Si–N bond cleavage in Si(CH2SiH3)(OH)2-NHSiH3 (SiCN cluster model) by HF with HCl in aqueous solution, reactants plus 3 explicit H2O, preformed etchant complex conc. 1 M, associative mechanism by ωB97M-V/C-PCM//B3LYP-D4 (remark: this method missed its lab check) -> Gibbs free energy of association of the separated reactants into the reactant complex at 25 °C -6.1 kJ/mol, activation free energy from the separated reactants to the first transition state (Si–F bond formation) at 25 °C 16.8 kJ/mol, free energy of the adduct intermediate relative to the isolated reactants at 25 °C -16.1 kJ/mol, ΔG of TS2 vs. separated reactants (Si–N cleavage, 25 °C) -14.6 kJ/mol, product-complex free energy at 25 °C, referenced to the free reactants -85.3 kJ/mol
F⁻ attack on B(OH)2–OSi(OH)3 with B–O bond rupture in water (molecular model of borosilicate glass), no additional explicit H2O molecules, 1 mol/L etchant, associative route by DLPNO-CCSD(T)/CBS//B3LYP-D4 plus ωB97M-V/SMD solvation (remark: this method missed its lab check; with so few waters the separated reactants lie too high, so the etchant seems too reactive) -> Gibbs free energy of association of the separated reactants into the reactant complex at 25 °C -63.3 kJ/mol, activation free energy from the separated reactants to the first transition state (B–F bond formation) at 25 °C -26.9 kJ/mol, free energy of the adduct intermediate relative to the isolated reactants at 25 °C -73.1 kJ/mol, ΔG of TS2 vs. separated reactants (B–O cleavage, 25 °C) 9.9 kJ/mol, product-complex free energy at 25 °C, referenced to the free reactants -36.0 kJ/mol
aqueous Ge–Ge hydrolysis of the germanium model cluster GeH2(GeH3)–GeH3, extra explicit H2O: 4, medium: pure water, mechanism: direct with no adduct by ωB97M-V/SMD//B3LYP-D4 (remark: this method missed its lab check) -> Gibbs free energy of association of the separated reactants into the reactant complex at 25 °C 21.8 kJ/mol, free energy of the first TS referenced to the isolated reactants, Ge-O forming, Ge-Ge breaking, 2 H transferred, T = 25 °C 171.7 kJ/mol, ΔG(separated reactants → intermediate) at 25 °C, with the bond cleaved and a new substituent on the central atom 166.9 kJ/mol, product-complex free energy at 25 °C, referenced to the free reactants 41.1 kJ/mol
the aqueous cleavage of the Ti-N bond of Ti(OH)3-NH2 (a cluster model of the oxidised surface of a nitride of Ti) by HF2⁻, 3 further explicit waters, etchant at 1 mol/L, a path on which the metal first binds the new group by r²SCAN-D4/SMD//B3LYP-D4 (remark: this method missed its lab check; includes the metal's uptake of water; the metal may hold too few waters) -> Gibbs free energy of association of the separated reactants into the reactant complex at 25 °C -16.1 kJ/mol, G_rel(TS2) at 25 °C (Ti–F bond making, isolated reactants = 0) -30.8 kJ/mol
aqueous cleavage of the Si-O bond of Si(C(CH3)3)(OH)2-OSiH3 (a cluster model of a low-k film or a silane's monolayer) by HF with H3O⁺, reactants plus 3 explicit H2O, preformed etchant complex conc. 1 M, associative mechanism by r²SCAN-D4/SMD//B3LYP-D4 (remark: this method missed its lab check) -> Gibbs free energy of association of the separated reactants into the reactant complex at 25 °C 20.8 kJ/mol, G(TS1) − ΣG(isolated reactants) at 25 °C (Si–F bond formation and 3 H transfers) 74.4 kJ/mol, relative Gibbs energy of intermediate 1 (adduct, 25 °C, separated reactants = 0) 39.6 kJ/mol, ΔG of TS2 vs. separated reactants (H transfer, 25 °C) 67.0 kJ/mol, free energy of intermediate 2 (an adduct) with respect to the isolated reactants at 25 °C 62.6 kJ/mol, Gibbs free energy change for forming the third intermediate (adduct) from the isolated reactants at 25 °C 55.9 kJ/mol
the aqueous cleavage of the Si-O bond of Si(CH2CH2CF3)(CH3)2-OSiH3 (a cluster model of a silylated oxide or low-k film) by water (helped by H3PO4), 3 further explicit waters, etchant at 1 mol/L, direct path with no adduct by PBE0-D3(BJ)/SMD//B3LYP-D4 (remark: this method missed its lab check) -> Gibbs free energy of association of the separated reactants into the reactant complex at 25 °C 21.2 kJ/mol, Gibbs free energy of the transition state (Si–O formation, Si–O cleavage and 2 H transfers) relative to the separated reactants at 25 °C 105.8 kJ/mol, product-complex free energy at 25 °C, referenced to the free reactants 29.4 kJ/mol
splitting of Si(OH)F2–CH3 (a cluster mimicking low-k organosilica) at the Si–C bond by NH2O⁻ under aqueous conditions, 3 extra explicit H2O, [etchant] = 1 M, associative pathway by LC-ωPBE-D3(BJ)/SMD//B3LYP-D4 (remark: this method missed its lab check) -> Gibbs free energy of association of the separated reactants into the reactant complex at 25 °C -23.4 kJ/mol, Gibbs energy of the first transition state relative to the separated reactants (2 Si-O bonds form and H transfer, 25 °C) 74.8 kJ/mol, free energy of the adduct intermediate relative to the isolated reactants at 25 °C 24.5 kJ/mol, Gibbs energy of the Si–C cleavage/H-transfer transition state (TS2) at 25 °C measured from the reactants at infinite separation 90.7 kJ/mol, product-complex free energy at 25 °C, referenced to the free reactants -120.8 kJ/mol
In–O scission reaction between HF and a water-solvated indium silicate cluster (In(OH)2(H2O)-OSi(OH)3), 1 M etchant, 3 more waters treated explicitly, bond from the metal to the incoming group forms first by ωB97M-V/C-PCM//B3LYP-D4 (remark: this method missed its lab check; includes the metal's uptake of water; the metal may hold too few waters; forms with a further bridge, which can be much lower, were left out) -> Gibbs free energy of association of the separated reactants into the reactant complex at 25 °C -62.6 kJ/mol, activation free energy from the separated reactants to the first transition state (In–F bond formation) at 25 °C -37.6 kJ/mol
Ge–Si bond oxidation reaction between Ge(SiH3)3-SiH3 (cluster representation of SiGe) and the aqueous H2O2/NH3 system, 3 extra explicit H2O, preassociated etchant at 1 mol/L, multistep oxidation by r²SCAN-D4/SMD//B3LYP-D4 (remark: this method missed its lab check) -> Gibbs free energy of association of the separated reactants into the reactant complex at 25 °C 29.8 kJ/mol, activation free energy from the separated reactants to the first transition state (Si–O bond formation) at 25 °C 57.4 kJ/mol, ΔG for forming the first intermediate from the separated reactants at 25 °C, prior to bond cleavage 48.5 kJ/mol, ΔG of TS2 vs. separated reactants (Ge–Si cleavage, 25 °C) 53.3 kJ/mol, G_IM2 − ΣG(isolated reactants) at 25 °C (bond-cleaved intermediate with the vacated site unoccupied) 36.4 kJ/mol, ΔG_TS3 (relative to separated reactants, Ge-O formation, O-O cleavage, T = 25 °C) 40.2 kJ/mol
NH2O⁻-induced rupture of the Si–C bond of Si(OH)F2-CH2SiH3 (a molecular model of SiC or SiCO) in aqueous media, 3 extra explicit H2O, [etchant] = 1 M, associative pathway by ωB97M-V/SMD//B3LYP-D4 (remark: this method missed its lab check) -> Gibbs free energy of association of the separated reactants into the reactant complex at 25 °C -38.9 kJ/mol, Gibbs energy of the first transition state relative to the separated reactants (2 Si-O bonds form and H transfer, 25 °C) 61.1 kJ/mol, free energy of the adduct intermediate relative to the isolated reactants at 25 °C 6.0 kJ/mol, Gibbs energy of the Si–C cleavage/H-transfer transition state (TS2) at 25 °C measured from the reactants at infinite separation 72.4 kJ/mol, product-complex free energy at 25 °C, referenced to the free reactants -124.1 kJ/mol
acetic acid-assisted hydrolysis of the Si-N bond of Si(NH2)3-N(SiH3)2 (a cluster model of silicon nitride) in aqueous solution, 3 extra explicit H2O, [etchant] = 1 M, associative pathway by r²SCAN-D4/SMD//B3LYP-D4 (remark: this method missed its lab check) -> Gibbs free energy of association of the separated reactants into the reactant complex at 25 °C -3.0 kJ/mol, relative Gibbs energy of intermediate 1 (adduct, 25 °C, separated reactants = 0) -6.2 kJ/mol, free energy of intermediate 2 (an adduct) with respect to the isolated reactants at 25 °C -8.7 kJ/mol, free energy of the H-transfer transition state TS3 relative to the isolated reactants at 25 °C -2.5 kJ/mol, Gibbs free energy change for forming the third intermediate (adduct) from the isolated reactants at 25 °C -3.6 kJ/mol, free energy of the Si–N bond-breaking transition state TS4 relative to the isolated reactants at 25 °C 1.0 kJ/mol
Hf–O bond cleavage in Hf(OH)F2-OHf(OH)3 (a cluster model of HfO2) by H2O2 in aqueous solution with the reagent's O–O bond left intact, 1 M etchant, 3 more waters treated explicitly, bond from the metal to the incoming group forms first by LC-ωPBE-D3(BJ)/SMD//B3LYP-D4 (remark: this method missed its lab check; includes the metal's uptake of water; the metal may hold too few waters; forms with a further bridge, which can be much lower, were left out) -> Gibbs free energy of association of the separated reactants into the reactant complex at 25 °C -95.1 kJ/mol, activation free energy from the separated reactants to the first transition state (Hf–O bond formation) at 25 °C -73.4 kJ/mol, G(first intermediate) − G(separated reactants) at 25 °C (intermediate with the bond intact and a new non-water group on the metal) -111.5 kJ/mol, G_rel of intermediate 2 after coordination of a new non-water ligand to the metal and before bond cleavage (25 °C, reference: separated reactants) -131.9 kJ/mol, Gibbs free energy of TS3 (Hf-O bond cleavage) relative to the separated reactants at 25 °C -64.1 kJ/mol, product-complex free energy at 25 °C, referenced to the free reactants -92.3 kJ/mol